DFT results

Q: What does DFT (LDA) give for KLaS₂ (112̄0) (#166) (4.2 Å thick layer) (remark: doubtful: it includes the strain energy of another functional's geometry)?
A: The surface energy is 0.66 J/m2.